With DFT (LDA), we obtain for Ag2In3 [C2/m] a calculated band gap of 0.00 eV.

With WC, we obtain for BAlN2 [P-4m2] a calculated band gap of 2.97 eV.

With PBE0@PBE, we obtain for SnGeSi₂O₈ [Pmmm] ((001)-plane biaxial strain: +3%) a calculated band gap of 3.93 eV.

Calculations on Cs₂AgSbCl₆ double perovskite with vdW-DF2 yield a calculated band gap of 1.36 eV.

With DFT-PBEsol, we obtain for BaTi2SnO6 [P4/mmm] a calculated band gap of 0.92 eV.

Calculations on NaNbSe₃ [R3c] with DFT-PBEsol yield a calculated band gap of 0.53 eV.

Calculations on MgCd₂HgTe₄ [Cm] (uniaxially strained by +2.4% along [001]) with HSE06+D3(BJ) yield a calculated band gap of 1.45 eV.

Calculations on PbSi₂S [Cm] (3 GPa) with DFT-PBE yield a calculated band gap of 0.00 eV.